Computed values

HfMoFe2Sb2 [R3m, no. 160] (biaxial ε∥ = +1.5%, (0001) plane) was studied in PBEsol, where its strain energy Es equals 6.298 meV/atom and its mean in-plane stress σ∥ (positive = tensile) equals 3.978 GPa.

Within PBEsol, ordered Ta0.5Nb0.5Co2 [F-43m, no. 216] (FM) is found to have a lattice parameter along the a axis of 6.636 Å, a volumetric mass density of 11.58 g cm⁻³ and a mean NN distance of 2.478 Å.

Y2HgSe4 [P3m1] (at 1.5 GPa) was studied in PBEsol (remark: doubtful: the gap is so narrow that the bands may be crossed or inverted), where its theoretical smallest direct gap equals 0.062 eV.

ordered W0.5Mo0.5SeTe [P3m1, no. 156] was studied in SevenNet-0+D3(BJ) (machine-learned potential), where its V/N equals 22.4 Å^3/atom.